Within rVV10, rhombohedral ordered GeSe₀.₂₅S₀.₇₅ (R3m) is found to have a theoretical density of 4.258 g/cm3, a mean nearest-neighbour distance of 2.576 Å, a lattice parameter a of 7.769 Å, a c of 10.42 Å, a mean S–neighbor distance (3 nearest neighbors) of 2.565 Å and a mean Se–neighbor distance (3 nearest neighbors) of 2.705 Å. Within DFT (r2SCAN), monoclinic ordered Sn₀.₁₂₅Ge₀.₁₂₅Si₀.₇₅ (Cm) is found to have a theoretical density of 3.398 g/cm3, a mean nearest-neighbour distance of 2.388 Å, a lattice parameter a of 7.924 Å, a length of lattice vector b of 7.932 Å, a c of 6.849 Å and a lattice parameter β (conventional cell) of 125.2 degrees. Al2B2PN3 (P3m1) was studied in DFT (PBE), where its theoretical density equals 3.090 g/cm3, its mean nearest-neighbour distance equals 1.712 Å, its lattice parameter a equals 3.041 Å, its c equals 9.966 Å, its mean N NN distance equals 1.646 Å and its mean P NN distance equals 1.921 Å. Sr2HfZrO6 (P4/mmm) was studied in DFT (PBE), where its theoretical density equals 6.254 g/cm3, its mean nearest-neighbour distance equals 2.245 Å, its lattice parameter a equals 5.879 Å, its c equals 4.156 Å and its mean Sr–neighbor distance (12 nearest neighbors) equals 2.939 Å.